[SOGGA] intermetallic MgZrGa2 (P4/mmm), Si-for-Ga substitution (Si_Ga), 1 in 16 (remark: doubtful: it includes the strain energy of another functional's geometry): substitution energy = 0.25 eV
[WC] Cu3Sn (P63/mmc), Hf substituting for Cu, 1 in 18 (remark: doubtful: it includes the strain energy of another functional's geometry): substitution energy = 0.31 eV
[DFT-HSE06] intermetallic Sr2Ni4Ga3Sn (C222), Tl-for-Ga substitution (Tl_Ga) (4-fold site), 1 in 9: substitution energy = 0.76 eV
[DFT-HSE06] Ge3S2Se (P2_1/m), Te-for-S substitution (Te_S) (site 2 of 2), 1 in 8 (remark: doubtful: it includes the strain energy of another functional's geometry): substitution energy = 0.54 eV
[DFT-HSE06] Ga7BAs4Sb4 (Amm2), Zn-for-Ga substitution (Zn_Ga) (site 3 of 5), 1 in 14 (remark: doubtful: it includes the strain energy of another functional's geometry): substitution energy = 0.59 eV
[N12] intermetallic TiAu2 (I4/mmm), Pd-for-Au substitution (Pd_Au), 1 in 18 (remark: doubtful: it includes the strain energy of another functional's geometry): substitution energy = -0.59 eV
[DFT-HSE06] Ag2B2S3Se (C2), Te-for-S substitution (Te_S) (site 2 of 2), 1 in 12 (remark: doubtful: it includes the strain energy of another functional's geometry): substitution energy = 1.22 eV
[DFT-r2SCAN] scandium sulfide Sc2S (P6_3mc), Se-for-S substitution (Se_S), 1 in 8: substitution energy = 0.85 eV